{"compound": "tetragonal Ba2Pt4Ga3Sn", "space_group": "No. 115", "method": "vdW-DF-C09", "density of states within about 0.4 eV of the Fermi level [states/eV per atom]": 0.486}
{"compound": "monoclinic Hf2ZrTaS8", "space_group": "No. 12", "system": "freestanding sheet, 2L", "method": "r2SCAN+D3(BJ)-ATM", "cleavage energy [J/m²]": 0.30}
{"compound": "Y2Rh2Zn", "space_group": "C2/c", "system": "(100) surface, 19.1 Å film", "method": "HSE12s", "calculated band gap [eV]": 0.00}
{"compound": "hexagonal ScZr3In3", "space_group": "No. 176", "system": "(0001) surface, slab thickness = 4.9 Å", "method": "r2SCAN meta-GGA", "surface energy [J/m²]": 1.21}
{"compound": "triclinic VGa2Al8", "space_group": "No. 2", "method": "r2SCAN+SOC", "density of states within about 0.4 eV of the Fermi level [states/eV per atom]": 0.393}
{"compound": "trigonal Pt3TeSSe4", "space_group": "No. 156", "system": "Bi incorporated on the Se sublattice (Bi_Se) (site 4 of 4), 1/16 substitution", "method": "r2SCAN meta-GGA", "density of states within about 0.4 eV of the Fermi level [states/eV per atom]": 0.254}
{"compound": "hexagonal CaZnGe", "space_group": "No. 194", "method": "SevenNet-0 (machine-learned potential)", "formation energy [eV per atom]": -0.54}
{"compound": "orthorhombic La3FeC3", "space_group": "No. 63", "method": "HSE03", "net magnetic moment [μB per atom]": 0.25}